Computed values

HSE06 gives the (110) surface of V5W4Cr in P4/mmm (6.4 Å film) a near-Fermi-level density of states (DOS, window half-width ≈ 0.2 eV) of 0.737 states/eV per atom.
r2SCAN gives a neutral Al vacancy (site 2 of 2) in Al2B4N5As in Cm (24-atom cell) a calculated largest energy gap near the Fermi level of 0.410 eV and a calculated HOMO-LUMO gap of 0.000 eV.
PET-OMat-S (machine-learned potential) predicts that triclinic Ga2ZnS2TeSe in #1 has a compression modulus of 38 GPa.
optB88-vdW gives Cu_Si in ε-iron monosilicide in #198 (1 in 16) (remark: doubtful: the moment doesn't fit the electron count, so bands are partly filled on this k-mesh) a net spin magnetization integrated over the cell of 3.831 μ_B and a maximum site-projected spin moment of 0.855 μ_B.